Task: estimate the PBE result for a (110) slab of face-centered cubic cobalt metal (7.5 Å film).
Answer: E_vac − E_F 4.36 eV
In experiments on Co (fcc, Fm-3m), the work function is 5 eV.

Q: What does PBEsol give for a bismuth-on-tellurium substitution (3-fold site) in a sheet of GeSb2Se2Te2 (1 in 8) (remark: doubtful)?
A: The E_vac − E_F is 4.76 eV.